We ran r²SCAN+U on MnScCl6 (C2) and found that its net magnetization is 0.50 μB per atom. When Li5OBr3 (P4/mmm) is calculated with PBE, the ΔHf is -1.58 eV/atom. When FeRuO3F2 (Cc) (double counting: following, kelvin: 600) is calculated with PBEsol+DMFT at 600 K, the magnetic-ion share of the DOS at whichever edge of that gap has the smaller share is 0.0 %. We ran r²SCAN+rVV10 on CdInCl3 (cadmium indium chloride) (Pnma) and found that its net magnetization is 0.00 μB per atom. We ran r²SCAN on the Sc-Mn-Al compound ScMnAl (P4122) and found that its theoretical density is 4.03 g/cc, its energy above the convex hull of competing phases is -12 meV atom⁻¹, its cohesive energy is 4.02 eV/atom and its N(EF) is 0.83 per eV per atom. When P2TeO7 (Cc) is calculated with HSE06, the theoretical VBM–CBM gap is 5.37 eV. When LaPtSi (lanthanum platinum silicide) (P-6m2) is calculated with r²SCAN, the ΔHf is -1.22 eV/atom. When TiFe6Ga2Ge4 (titanium iron gallium germanide) (P6/mmm) is calculated with r²SCAN, the largest site-resolved magnetic moment is 2.56 μB, the saturation magnetization is 0.00 T, the abs(P(EF)) is 0.0 % and the lowest energy among non-FM spin configurations, referenced to FM is -29 meV per magnetic atom. We ran optB86b-vdW on SrPbSb2 (strontium lead antimonide) (P4/mmm) and found that its ΔHf is -0.49 eV/atom. When Ti6Nb2Se (P-62m) is calculated with r²SCAN+rVV10, the ΔHf is -0.17 eV/atom. When KSnN (potassium tin nitride) (P63mc) is calculated with r²SCANh, the ΔHf is -0.09 eV/atom. When ScTiW2B6 (scandium titanium tungsten boride) (I41md) is calculated with r²SCAN, the modulus of elasticity in shear is 242.8 GPa and the Young's modulus E is 568 GPa.